{"formula": "gaseous RuH(SiHCl2)(CH3)Cp(CO)", "xc": "ωB97X-D3(BJ)", "net dipole moment [D]": 4.60}
{"formula": "cleavage of the Ti–O bond by H3PO4 in water for the TiF3-OTi(OH)3 cluster model of TiO2", "case": "plus 3 explicit H2O, etchant conc. 1 M, route beginning with attachment of the incoming group to the metal", "xc": "ωB97M-V/C-PCM//B3LYP-D4", "remark": "this method missed its lab check; includes the metal's uptake of water; the metal may hold too few waters; forms with a further bridge, which can be much lower, were left out", "Gibbs free energy of the product complex relative to the separated reactants at 25 °C [kJ mol⁻¹]": 6.0}
{"formula": "Ge–O bond cleavage in GeCl(OH)2-OGeH3 (a cluster model of GeO2) by F⁻ in aqueous solution", "case": "1 M etchant, 3 more waters treated explicitly, associative channel", "xc": "PBE0-D3(BJ)/SMD//B3LYP-D4", "remark": "this method missed its lab check", "Gibbs free energy of activation ΔG‡ at 25 °C for the greatest climb from the reactants or any previously reached minimum [kJ mol⁻¹]": 60.7, "log10 of the Eyring rate constant per bond (s⁻¹) at 25 °C and 1 M etchant": 2.2}
{"formula": "atomic N adsorbed on Al-terminated θ-CuAl2(001)", "xc": "optB88-vdW//rev-vdW-DF2", "remark": "the same calculation in rev-vdW-DF2 missed its lab check", "ΔE_form (ref. NH3(g) and H2(g)) [eV]": -0.86}
{"formula": "amorphous In-Ga-Zn oxide (In:Ga:Zn = 2:1:1)", "case": "Ga atom (bonded to 4 O; 3.90 Å from the defect) at an O vacancy (charge +2; the missing O was bonded to 3 In and 1 Zn; nearest metals In at 2.1 Å, In at 2.4 Å, Zn at 2.5 Å, In at 2.8 Å and Zn at 3.1 Å)", "xc": "LAK on r²SCAN geometries", "remark": "such values missed their lab check; a learned potential made the glass; includes a lasting rearrangement of the glass", "⁷¹Ga QCC (C_Q) [MHz]": 14.9}
{"formula": "O at the Rh(111)/3C-SiC(111) coincidence interface with Si-terminated SiC", "case": "1 solute per 0.75 nm², 4:3 surface unit cell match, twist angle 30°, SiC strain 0.7% and 0.7%", "xc": "RPBE", "remark": "the same calculation in r2SCAN missed its lab check; an idealized interface, with no sites tried inside the SiC; the conductor would break within itself first; includes a transfer of charge that parted faces wouldn't have", "effect of solute on work of separation, per solute atom, Rice-Wang (positive = cohesion-enhancing, negative = embrittling), SiC-side fracture surface carrying the solute [eV]": -3.05}
{"formula": "gaseous TiCl3(NSi2H6)", "case": "name: trichloro(disilylamido)titanium", "xc": "ωB97M-V without VV10//ωB97X-D3(BJ)", "remark": "not checked against measurements", "orientationally averaged static electronic polarizability [Å^3]": 20.5}
{"formula": "Sr–Au pair (neutral atoms, isolated)", "case": "collision: head-on, energy: CM frame, electronic state: lowest found", "xc": "scalar-relativistic r²SCAN", "remark": "not checked against measurements", "distance of closest approach at 1000 eV [Å]": 0.718, "distance of closest approach at 3000 eV [Å]": 0.524}
{"formula": "reaction Co(Me-amd)2(g) + SiHCl3(g) → CoSi(s) + 2 CH3NCNCH3(g) + C2H4(g) + 3 HCl(g)", "case": "Me-amd: N,N'-dimethylacetamidinate", "xc": "rev-vdW-DF2", "remark": "this method missed its lab check, putting depositions too far uphill", "electronic contribution to the reaction energy [eV]": 3.38, "ΔG at 200 °C with each gas at 1 bar [eV]": 0.29, "ΔG at 300 °C with each gas at 1 bar [eV]": -0.28, "ΔG at 400 °C with each gas at 1 bar [eV]": -0.85}
{"formula": "the gas-phase dissociative ionization e⁻ + C2H3 → CH2C⁺ + H + 2 e⁻", "case": "parent molecule: vinyl radical", "xc": "CCSD(T)//ωB97X-D3(BJ)", "remark": "not checked against measurements", "thermodynamic threshold energy at 0 K [eV]": 14.66}
{"formula": "gas-phase reaction AlH2(Me-amd) → AlH2(CH3NC(CH3)NCH2) + H", "case": "Me-amd: N,N'-dimethylacetamidinate", "xc": "ωB97M(2)//PBE0-D3(BJ)", "remark": "not checked against measurements", "enthalpy of reaction at 298 K [kJ mol⁻¹]": 371.0}
{"formula": "Ru", "sg": "P63/mmc", "case": "isolated [0001] wire in vacuum, 0.99 nm in diameter,, 24-atom repeat unit", "xc": "r²SCAN", "remark": "not checked against measurements; magnetic here, unlike the bulk, perhaps spuriously", "excess energy with respect to bulk at 0 K [eV/atom]": 1.194, "effective surface energy γ_eff at 0 K (excess energy per nominal area) [J m-2]": 3.48}
{"formula": "hydroxylated monoclinic HfO2(-111), with 2.3 terminal OH, 2.3 bridging OH and 2.3 H2O per nm²", "case": "etch step *Hf + *OH + HF(g) + HF(g) → *Hf-F + HF(g) + H2O(g) (HF turning OH into H2O, with a second HF as the proton's relay), 1.31 nm² cell", "xc": "HSE06-D3(BJ)//r²SCAN+rVV10", "remark": "not checked against measurements; the product is barely a minimum", "reaction energy to the adsorbed products, referenced to the separated reactants, excluding desorption [eV]": -2.26}
{"formula": "clean CoSi2(111) surface with Si–Co–Si trilayer termination", "case": "C atom (in C4H12NSi; bonded to 2 H, N and C; one of 2 alike) of reacted SiH3(NEt2) (split into C4H12NSi (on Co and Si) and H (on Co and Si)), θ = 0.91 nm⁻²", "xc": "RPBE ΔSCF on r²SCAN+rVV10 geometries", "remark": "its lab check passed, but had no case like this; other products may be lower", "C 1s core-level binding energy relative to E_F (calibrated against one experimental peak) [eV]": 285.62}
{"formula": "zinc blende GaP", "sg": "F-43m", "case": "H-vacancy pair (H_i–V_P), global-minimum configuration found for each charge state", "xc": "DD-r²SCAN", "remark": "not checked against measurements", "transition level ε(0/2+) measured from the VBM [eV]": 0.83, "dε(+2/0)/dP, referenced to the VBM [meV/GPa]": -69, "∂(E_CBM − ε(+2/0))/∂P [meV/GPa]": 51}
{"formula": "dissociation of adsorbed SiH3OC(CH3)(CHC(CH3)(O)) into adsorbed SiH2OC(CH3)(CHC(CH3)(O)) and an adsorbed H atom on the (211) surface of Ir", "xc": "rev-vdW-DF2", "remark": "this method missed its lab check; a lower, chelated state may have been missed; it probably has a faster way to split; the saddle is mainly another motion than the bond's breaking", "E_TS − E_IS, with the adsorbed reactant as initial state [eV]": 0.20}
{"formula": "a-InGaZnO4 (cooling rate 3 K/ps)", "case": "In atom (neighbours O at 2.05, 2.10, 2.16, 2.20 and 2.30 Å; nearest metal Zn at 3.02 Å), quenched sample no. 8, free of defects", "xc": "HSE06 ΔSCF on r²SCAN geometries", "remark": "not checked against measurements; a learned potential made the glass", "XPS chemical shift ΔE_b of the In 3d level relative to its mean in the defect-free film [eV]": 0.39}
{"formula": "aluminum-doped Hf0.5Zr0.5O2 in the polar Pca2_1 phase, Al on 6.25% of cation sites with compensating V_O on 1.56% of O sites", "case": "(111) film, 0% epitaxial strain, one Hf15Zr15Al2O63 SQS supercell", "xc": "r²SCAN+rVV10", "remark": "not checked against measurements", "lattice constant a [Å]": 5.244, "b-axis lattice constant [Å]": 5.022, "c lattice parameter [Å]": 5.043}
{"formula": "F/TiN(111) (1 ML, adsorbed at the next-layer N sites)", "case": "reaction F* + HfCl4 → Cl* + HfFCl3, 0.93 nm² supercell, gas pressure 10 Pa", "xc": "transition-state theory on r²SCAN+rVV10", "remark": "this method missed its lab check on sticking probabilities", "log10 of the net turnover frequency in s⁻¹ at 150 °C, neglecting competing reactions": -6.9, "log10 of the net turnover frequency in s⁻¹ at 250 °C, neglecting competing reactions": -5.7, "log10 of the net turnover frequency in s⁻¹ at 350 °C, neglecting competing reactions": -4.9, "log10 of the net turnover frequency in s⁻¹ at 450 °C, neglecting competing reactions": -4.2}
{"formula": "monoclinic (P21/c) Hf0.5Zr0.5O2 with Bi on 12.5% of the cation sites and compensating vacancies on 3.12% of the O sites", "case": "stress-free, one quasi-random Hf14Zr14Bi4O62 cell", "xc": "r²SCAN", "⟨ε^S⟩, static relative permittivity": 21.4, "smallest principal component of the clamped static dielectric tensor": 17.7, "median principal value of the static relative permittivity tensor, constant strain": 21.7, "largest principal static ε_r at constant strain": 24.9}
{"formula": "a free-standing (100) film of 6 cation layers cut from polar orthorhombic (Pca21) ZrO2", "case": "polar axis c, with 1 HCl taken up on each face per 26 Å² cell", "xc": "HSE06 on r²SCAN+rVV10 geometries", "remark": "not checked against measurements; sensitive to the arrangement of H", "unsigned vacuum potential jump ΔV_vac between opposite faces [eV]": 0.00, "change in ionization potential relative to the bare film (from the bulk VBM, averaged over both surfaces) [eV]": 0.65}
{"formula": "alpha-Al2O3", "sg": "R-3c", "case": "Mn at an interstitial site", "xc": "r²SCAN with HSE06 band edges", "remark": "a lower state may be missing; a further charge may be stable", "highest thermodynamically stable charge state [e]": 4, "lower limit of the stable charge states [e]": 0.00}
{"formula": "pristine W(110)", "case": "reaction [S]* + ZrCl4 → Cl* + [S]ZrCl3* at a full inhibitor layer of butanethiol (bound by BuSH → C4H9* + S* + ½ H2; 2.7 per nm²), surface cell area 1.48 nm²", "xc": "r²SCAN+rVV10", "remark": "not checked against measurements", "ΔE_rxn (separated reactants → adsorbed products) [eV]": -0.73, "reaction energy including product desorption, relative to the separated reactants [eV]": 4.12}
{"formula": "reaction Al(acac)(CH3)2* → Al(acac)(CH3)* + CH3* on Rh(211)", "case": "acac: acetylacetonate", "xc": "harmonic transition-state theory on r²SCAN+rVV10//rev-vdW-DF2", "remark": "the same calculation in rev-vdW-DF2 missed its lab check on barriers; an earlier saddle may be higher; the slab's lower magnetic state isn't used", "log10 of the forward rate constant in s⁻¹ at 200 °C": 12.7, "log10 of the forward rate constant in s⁻¹ at 300 °C": 12.7, "log10 of the forward rate constant in s⁻¹ at 400 °C": 12.6, "log10 of the reverse reaction rate per site in s⁻¹ at unit coverages and 300 °C": 1.6, "log10 of the reaction probability per incident gas molecule at 300 °C": 0.0}